Calculated properties

BH2F adsorbed on the Rh(100) surface
functional: rev-vdW-DF2
remark: some starts fell apart, so it may be short-lived
zero-point energy change on adsorption: 0.02 eV
net Bader charge on the adsorbate: -0.02 e
work function change on adsorption (one adsorbate per 1.16 nm²): -0.25 eV
highest harmonic wavenumber of the adsorbate: 2616 cm-1

amorphous In-Ga-Zn oxide (In:Ga:Zn = 1:1:2), In atom (bonded to 5 O at 2.08 to 2.29 Å), defect-free, quenched sample 8
functional: HSE06 on r2SCAN geometries
remark: such values missed their lab check, which had only other elements; a learned potential made the glass
quadrupole coupling C_Q of ¹¹⁵In: 255 MHz

amorphous gallium-zinc oxide (1:2 Ga:Zn), O atom (bonded to 3 Zn; 3.15 Å from the defect) at interstitial H (charge -1; as H on metal; nearest metals Zn at 1.7 Å, Zn at 1.7 Å, Zn at 2.6 Å, Ga at 2.7 Å and Zn at 2.7 Å)
functional: r2SCAN meta-GGA
remark: not checked against measurements; a learned potential made the glass; usually not the lowest form at this charge; without the cell's charged background, about 0.2 eV higher per unit of positive charge; with the core hole its sign may differ
initial-state O 1s binding-energy shift (relative to its element's mean in the defect-free film): -0.42 eV
initial-state O 1s binding-energy shift (relative to the same atom without the defect): -0.16 eV

AlN(000-1)-(2×2)-Al_ad, clean surface, reaction GeH4(g) → GeH3* + H* (dissociative adsorption; GeH3 goes to the Al adatom and H to the N rest atom) at an adatom and the nearest rest atom (bare Al and bare N), periodic surface cell, 1.00 nm²
functional: HSE06-D3(BJ)//r2SCAN+rVV10
remark: not checked against measurements
adsorption energy before reaction (negative if bound): -0.75 eV
reaction energy (from the separated reactants to the product, at the best site found): -3.12 eV

T-phase (P42/nmc) Hf0.5Zr0.5O2 (101) film with 6 layers of metal ions and vacuum on both sides, indexed on a 3.6 × 3.6 × 5.2 Å cell, Hf and Zr in alternate planes, with 2 H2O taken up on each face, doped with 1 Si for Hf per 45 Å² cell, dopants in the middle layers
functional: LDA on r2SCAN+rVV10 geometries
remark: not checked against measurements; sensitive to the arrangement of H; its sign can depend on which middle layer the dopants took
change on doping in the vacuum-level step (face with the higher vacuum level before doping minus face with the lower vacuum level before doping): -0.07 eV

amorphous indium gallium zinc oxide with an atomic ratio of In:Ga:Zn = 1:4:1, Ga atom (bonded to 4 O; 3.36 Å from the defect) at an O vacancy (charge +2; the missing O was bonded to 3 Ga; nearest metals Ga at 1.7 Å, Ga at 2.3 Å, Ga at 2.3 Å, Ga at 3.4 Å and Ga at 3.6 Å)
functional: LAK on r2SCAN geometries
remark: such values missed their lab check; a learned potential made the glass
quadrupole coupling C_Q of ⁷¹Ga: -13.8 MHz

N3≡Ga• + SH near the polar-face Si3N4/GaN interface, in the GaN, 0.6 Å away from interface 1 with Si3N4, gallium face (0001)
functional: HISS
remark: one site in one model; the site was built around H, so may be tight; a lower structure may be missing; not checked against measurements
binding energy (positive if bound) relative to a free SH radical (charge 0 before and after): 1.54 eV
binding energy (positive if bound) relative to a free SH radical (Fermi level at mid-gap of GaN): 0.56 eV
binding energy (positive if bound) relative to a free SH radical (Fermi level at the CBM of GaN): 1.14 eV

Si on the Mo site at the coincidence interface between tetragonal MoSi2(110) and Ta-terminated TaN(0001) in the WC structure, single antisite per 0.71 nm², domain-matched 4:9 in surface cells, rotated 0.1°, residual strain of 2.8% and 2.5% in the TaN
functional: r2SCAN meta-GGA
remark: not checked against measurements; an idealized interface, with no sites tried inside the TaN
segregation energy from a substitutional site in bulk MoSi2 (negative if bound) (most stable site): -3.74 eV

hydroxylated α-Al2O3(0001) surface with 15.3 bridging OH groups per nm², band of the antisymmetric C-H stretch of CH3 bonded to Si (6 modes per cell) at the reacting site before the step O-SiMe3* + TiCl4 → O-TiCl3* + SiMe3Cl (earlier: SiMe3(NMe2) binds at O-H and loses NMe2 as HNMe2), supercell cross-section 1.4 nm²
functional: rev-vdW-DF2
mean length of the stretching bonds: 1.104 Å

amorphous indium-gallium oxide (2:1 In:Ga), In atom (with a share of the trapped electrons; neighbours O at 2.11, 2.16, 2.31 and 2.48 Å; nearest metal Ga at 2.65 Å; 1.61 Å from the defect) at an O vacancy holding one H (charge -1; as H on metal; the missing O was bonded to 2 In and 1 Ga; nearest metals In at 1.6 Å, Ga at 1.8 Å, In at 2.2 Å, In at 3.5 Å and In at 3.5 Å)
functional: r2SCAN meta-GGA
remark: a learned potential made the glass; it may ionize in a larger cell; metals trap two of the electrons, and in HSE06 such forms are almost never as stable as charge +1
gain of s electrons in the atom's sphere (relative to the same atom without the defect): 0.15

the reaction SiH4* → SiH3* + H* on Si-terminated tetragonal MoSi2(112) precovered with 8.1 Cl per nm², 1.24 nm² cell
functional: harmonic transition-state theory on RPBE//rev-vdW-DF2
remark: the surface itself rearranges; the layer has a lower arrangement that the search missed; the layer rearranges into a higher form than its reference, and a lower one may exist; may include a further rebuilding of the surface; a lower path, on which other bonds change too, may exist; the reactant is unbound in this method, so this means little
log10 of the forward rate constant in s⁻¹ (200 °C): -8.5
log10 of the forward rate constant in s⁻¹ (300 °C): -5.1
log10 of the forward rate constant in s⁻¹ (400 °C): -2.8

hydroxylated bixbyite In2O3(111), with 3.4 bridging OH per nm², surface In atom (bonded to 5 O; 1.5 Å below the adsorbate-free surface's top heavy atom) beside the adsorbed product of the step O-ZnEt* + H2O → O-Zn(OH)* + C2H6 (earlier: ZnEt2 binds at O-H and loses Et as C2H6), coverage 0.56 per nm²
functional: r2SCAN+rVV10
remark: the product may have lower forms
shortest bond length In-O: 2.09 Å
longest bond length In-O: 2.28 Å

interstitial O in the subsurface of Al/Ru-terminated RuAl(110), 1.3 O atoms/nm², lowest-energy site 2.15–4.3 Å below the surface
functional: RPBE on rescaled rev-vdW-DF2 geometries
remark: the same calculation in rev-vdW-DF2 missed its lab check on pure metals
absorption energy (O taken from gaseous H2O minus H2, negative if exothermic): 1.97 eV
energy relative to O on the surface: 2.37 eV

gas-phase abstraction Rh(EtCp)(chd) + H → Rh(cyclo[CH2CHCHCHCHCH])(EtCp) + H2, chd: 1,3-cyclohexadiene
functional: ωB97X-D3(BJ)
activation entropy at 298 K and 1 bar (from separated reactants, doublet path): -97.6 J/(mol K)
zero-point contribution to the activation enthalpy (from separated reactants, doublet path): -6.6 kJ/mol

polar orthorhombic hafnium oxide in Pca2_1, defect pair of a Mg atom occupying a Hf lattice site and a F atom occupying an O lattice site, charge 0, spin 1/2, on the O site with 3 Hf at a mean 2.10 Å, about C1 symmetry, nucleus: Mg with 6 O at 2.08 to 2.30 Å and 1 F at 2.33 Å, part of the defect, 2.1 Å from the atom with the most spin
functional: HSE06 hybrid DFT
remark: this charge is never the stable one; the electron may be partly the host's own; the isotropic part lacks core polarization
principal ²⁵Mg hyperfine value (smallest in size): 2.39 MHz
principal ²⁵Mg hyperfine value (middle in size): 3.10 MHz
principal ²⁵Mg hyperfine value (largest in size): 3.12 MHz

an extra H atom in amorphous W36Si14N50, in one cell, at the most stable site, with nearby atoms N 1.03, Si 2.31, W 2.59 Å away, without zero-point energy
functional: r2SCAN meta-GGA
remark: not checked against measurements; a learned potential made the glass
solution energy at the most stable site (per atom, from H2 gas): -0.39 eV

GaN(10-10) with coadsorbed NH2 (one on each surface Ga) and H (one on each surface N), etch step *Ga + *NH2 + HF(g) → *Ga-F + NH3(g) (HF turning NH2 into NH3; once the site has reacted with 1 HF), supercell cross-section 0.99 nm²
functional: r2SCAN+rVV10
highest occupied level of the slab (before the step, relative to vacuum): -5.36 eV
lowest unoccupied level of the slab (before the step, relative to vacuum): -2.78 eV
highest occupied level of the slab (after the step, with any gaseous product gone, relative to vacuum): -5.61 eV
lowest unoccupied level of the slab (after the step, with any gaseous product gone, relative to vacuum): -3.06 eV

clean C54-TiSi2(001), Cl atom (bonded to Ta) of intact adsorbed TaCl5, θ = 0.64 nm⁻²
functional: r2SCAN ΔSCF on r2SCAN+rVV10 geometries
remark: not checked against measurements; the thin slab distorts; the surface is metastable, as it has a lower form; at best metastable, as a reacted form is lower
initial-state part of the Cl 2p3/2 shift (relative to Cl bonded to Ta in gaseous TaCl5, a mean over 5 such atoms, after adding the adsorbate-free surface's work function): -3.07 eV

reaction CoCp(CO)2* + O* → Co(CO)2* + cyclo[CH(O)CHCHCHCH]* on Co(0001)
functional: harmonic transition-state theory on RPBE//rev-vdW-DF2
remark: the path may rise further; a lower path, on which other bonds change too, may exist; only an estimate, as no saddle converged
log10 of the forward rate constant in s⁻¹ (200 °C, per site at unit coverages): -24.5
log10 of the forward rate constant in s⁻¹ (300 °C, per site at unit coverages): -18.2
log10 of the forward rate constant in s⁻¹ (400 °C, per site at unit coverages): -13.7
log10 of the backward rate constant in s⁻¹ (300 °C, per site at unit coverages): -7.2

transition state 2 along the aqueous HF2⁻ pathway cleaving Si-C in Si(OH)3-CH3, a cluster representing a low-k organosilicate, 2 further explicit waters, etchant at 1 mol/L, associative path; at this point: Si-C breaks and H transfer
functional: ωB97M-V/SMD//B3LYP-D4
Si-C Wiberg bond order (bond to the leaving group): 0.36
intrinsic atomic orbital charge on the central Si: 1.88 e
intrinsic atomic orbital charge on the leaving C: -0.95 e

SiO2(101) surface in the α-cristobalite phase with a silanol number of 4.9 OH/nm² (single silanols), etch step (*O)3SiCl + HCl(g) + H2O(g) → (*O)2SiCl2 + *OH + H2O(g) (HCl breaking the Si-O back bond, with H2O as the proton's relay), supercell cross-section 1.63 nm²
functional: transition-state theory on HSE06-D3(BJ)//r2SCAN+rVV10 with a ωB97M-V cluster correction
remark: r2SCAN+rVV10 missed its lab check on barriers; a higher saddle may lie on the way; a lower path may exist; a proton is already shared or passed in the adsorbed state
log10 of the rate constant of crossing the barrier in s⁻¹ (from the adsorbed state, 25 °C): -23.9
log10 of the rate constant of crossing the barrier in s⁻¹ (from the adsorbed state, 250 °C): -7.8
log10 of the rate constant of crossing the barrier in s⁻¹ (from the adsorbed state, 600 °C): 0.8

F-covered Si(111) at 7.8 F atoms/nm², starting from the clean (2×2) reconstruction with adatoms and rest atoms, reaction HF(g) → F(surface) + 1/2 H2(g), 1.53 nm^2 surface supercell
functional: r2SCAN+rVV10
remark: this method missed its lab check on metals; a rebuilt layer, which a real surface needn't reach
mean reaction energy (from zero up to this coverage): -1.92 eV

Ruddlesden-Popper Sr4Ti3O10 with 1 Ca for Sr in 2 formula units, stress-free, space group P1
functional: r2SCAN+rVV10
remark: not checked against measurements
share of O in the valence band edge: 0.98
share of Ti in the conduction band edge: 0.95

hydroxyl-covered anatase TiO2(001) with a terminal OH density of 4.7 × 10¹⁴ cm⁻², surface O atom (bonded to H and 2 Ti; 1.3 Å below the adsorbate-free surface's top heavy atom) beside intact adsorbed Si(nPr)(OMe)3, θ = 0.78 nm⁻²
functional: r2SCAN ΔSCF on r2SCAN+rVV10 geometries
remark: its lab check passed, but had no case like this; the real surface's full reconstruction is left out
core-level O 1s binding energy (from the vacuum level of the adsorbate-free surface, calibrated to one measured line): 537.06 eV
core-level O 1s binding-energy shift (relative to the substrate's own line): 1.41 eV
initial-state part of the O 1s shift (relative to the substrate's own line): 0.25 eV
final-state (screening) part of the O 1s shift (relative to the substrate's own line): 1.16 eV